DFT results

We ran EAM (force field) on Pd3Cu (space group P63/mmc) and found that its V/N is 14.2 Å3/atom.
We ran vdW-DF2 on the (100) surface of K2CdSbH (space group P21/m) (21.2 Å film) and found that its E_vac − E_VBM is 2.67 eV.
When a (101) slab of Ti3FeIr2 intermetallic (space group P4/mmm, No. 123) (11.2 Å thin film) is calculated with PBEsol, the density of electronic states g(E) within roughly 0.2 eV on either side of the Fermi level is 0.767 states/eV per atom.
When MgZnF2 (space group R-3m) is calculated with r²SCAN, the density of electronic states g(E) within roughly 0.4 eV on either side of the Fermi level is 0.129 states/eV per atom.
When the rubidium thallium indium iodide RbTlIn2I4 (space group P2/m, No. 10) is calculated with PBEsol (remark: doubtful), the hole effective mass (harmonic mean over directions) is 0.296 m₀.
We ran HSE06 on a (010) slab of Y3FeAg intermetallic (space group P21/m, No. 11) (3.8 Å thin film) (remark: doubtful: it includes the strain energy of another functional's geometry) and found that its γ_surf is 1.02 J/m2.
When a (10-10) thin film of titanium cobalt germanide TiCoGe (slab thickness of about 10 Å, indexed in the ordered cell, Co atoms nearest the surface replaced with Mo) is calculated with HSE06, the density of electronic states g(E) within roughly 0.2 eV on either side of the Fermi level is 0.468 states/eV per atom.
When a neutral Al monovacancy (site 2 of 3) in PtNi5Al6 intermetallic (space group P4/mmm, No. 123) (relative to the pure elements, supercell of 48 atoms) is calculated with PET-OMat-S (machine-learned potential), the ΔEf is 1.79 eV.
When W substituting for Ga in Heusler Co2MnGa (space group Fm-3m) (1 in 8) is calculated with r²SCAN, the unit-cell edge length a is 5.708 Å, the average nearest-neighbor distance at the 8-coordinate dopant site is 2.446 Å and the change in cell volume per atom is 1.623 %.
When the (001) surface of LaZrTe3 (space group C2/m) (9.4 Å film) is calculated with r²SCAN, the density of electronic states g(E) within roughly 0.2 eV on either side of the Fermi level is 0.568 states/eV per atom.
We ran r²SCAN+D3(BJ)-ATM on the barium gold tin antimonide BaAu2SnSb (space group I-4m2, No. 119) and found that its density of electronic states g(E) within roughly 0.2 eV on either side of the Fermi level is 0.339 states/eV per atom.
When a (110) slab of LiCdBO3 (lithium cadmium borate) (space group P-1, No. 2) (13.1 Å thin film) is calculated with PBEsol, the E_vac − E_VBM is 5.18 eV.